Calculated properties

BaSiSb2O8 (C2/m) by SevenNet-0 (machine-learned potential) => E_f -1.9 eV/atom
CuBiS (P1) by GGA-PBEsol => E_f -0.1 eV/atom
Ca2SiO4 (P21/m) by HSE06 => E_f -3.1 eV/atom; vs observed: Ca2SiO4 (beta, P21/c): formation enthalpy -3.4165 eV/atom
Cd6Cu (R-3) by HSE06 => E_f 0.0 eV/atom
MgHgZn8Se6Te4 (C2) by r²SCAN => E_f -0.7 eV/atom
BaRuO4 (I41/amd) by SevenNet-l3i5 (machine-learned potential) => E_f -1.6 eV/atom
Zn4HfGeO8 (C2/m) by HSE06 => E_f -2.0 eV/atom
Mn4NiGa5 (P4/mmm) by PET-OMat-S (machine-learned potential) => E_f -0.2 eV/atom
Y4SiGeTe2 (Cmmm) by r²SCAN => E_f -1.3 eV/atom
Ag2BiSbS2Cl4 (Amm2) by LDA => E_f -0.9 eV/atom
Zr8In4Zn3Ga (I4/mmm) by vdW-DF3-opt2 (remark: doubtful: it includes the strain energy of another functional's geometry) => E_f -0.4 eV/atom
TaNi6Sb (P4/mmm) by MACE-MPA-0 (machine-learned potential) => E_f -0.2 eV/atom